Calculated properties

Crystal & Space group & Case & Method & Remark & Result \\
\hline
cubic Si$_3$Ge$_5$ & P$\bar{4}$3m & - & PBEsol & - & cell volume per atom 22 Å³/atom \\
hexagonal VCrSe$_2$Te$_2$ & P$\bar{6}$m2 & neutral point defect Vac$_\text{V}$, 24-atom supercell, referenced to the pure elements & rev-vdW-DF2 & doubtful & E$_{form}$ 1.4 eV \\
orthorhombic Ga$_5$P$_2$As$_2$Sb & Imm2 & (100) surface plane, film thickness 8.0 Å & PBE & - & VBM depth below vacuum 4.6 eV \\
tetragonal Cd$_3$SSe$_2$ & I$\bar{4}$m2 & (100) surface plane, film thickness 6.5 Å & PBEsol & - & E$_{vac}$ − E$_{CBM}$ 4.2 eV \\
rhombohedral TaSiC$_2$ & R3m & (11$\bar{2}$0) surface plane, film thickness 4.8 Å & PBE & - & electronic DOS in a window of about ±0.2 eV centered on the Fermi energy 0.294 states/eV per atom \\
tetragonal Pt$_2$CuAl intermetallic & P4/mmm & point defect Ge$_\text{Al}$, 1 out of 8 & PET-OMAD-S (machine-learned potential) & - & ΔE$_{sub}$ 1.5 eV \\
tetragonal Co$_2$NiSi$_6$ (cobalt nickel silicide) & I4/mmm & (100) surface plane, film thickness 3.8 Å & PBEsol & - & electronic DOS in a window of about ±0.2 eV centered on the Fermi energy 0.467 states/eV per atom \\
monoclinic B$_3$Al$_2$As$_5$ & C2 & (100) surface plane, film thickness 8.2 Å & HSE06@PBE & - & E$_{vac}$ − E$_{CBM}$ 3.6 eV \\
monoclinic SnGeBi$_4$Te$_8$ & C2/m & sheet, 1-layer & LDA & - & cleavage energy 0.3 J/m^2 \\
tetragonal PbSn$_4$Se$_5$ (lead tin selenide) & I4/mmm & - & r²SCAN & - & unit cell dimension a 4.278 Å; c-axis length 30.26 Å \\
CoCuSi2 & Pmn21 & (100) surface, 3.4 Å film & LDA & - & electronic DOS in a window of about ±0.2 eV centered on the Fermi energy 0.539 states/eV per atom \\
CdI2-type magnesium dibromide & P$\bar{3}$m1 & sheet, 1-layer & HSE06@PBE & - & E$_{vac}$ − E$_{CBM}$ 2.1 eV \\